Simulation summary

gold [Im-3m, cubic], (111) facet, 7.5 Å thin film by EAM (force field) -> surface energy γ 0.99 J/m^2; vs lab value: Au (fcc, Fm-3m): mean surface energy = 1.4 J/m² (solid surface tension)
B4P3N [P63mc, hexagonal] by SevenNet-l3i5 (machine-learned potential) -> transverse wave speed cT in a polycrystalline solid 6.386 km/s, Debye temperature from elastic constants 966.5 K
LaPt2GeSi [Pmm2], (010) surface, 15.1 Å film by PBE -> workfunction 3.83 eV
CSi2O6 [C2, monoclinic], neutral oxygen vacancy (V_{O}) (site 3 of 3), supercell size: 36 atoms, reference: pure elements by LDA (remark: doubtful: it includes the strain energy of another functional's geometry) -> formation enthalpy 5.07 eV
AlSb [F-43m] by r²SCAN -> length of lattice vector a 6.183 angstrom, density 4.179 g cm⁻³, mean distance to the closest neighbouring atom 2.677 angstrom, mean separation ⟨d⟩ between antimony and its 4 closest neighbors 2.677 angstrom; vs lab value: a = 6.136 Å (sphalerite, 298 K), density = 4218 kg/m³, or 4.218 g/cm³ (298 K)
MgSnO3, (0001) film, about 10 Å thick, with Zn for the outermost Mg by PBE -> EA 4.43 eV
ZnSiO3 [C2/m], (100) surface, 5.9 Å film by HSE06@PBE -> computed energy gap 4.39 eV
Ni6BSi2 [P-62m, hexagonal] by MACE-MPA-0 (machine-learned potential) -> heat of formation -0.49 eV per atom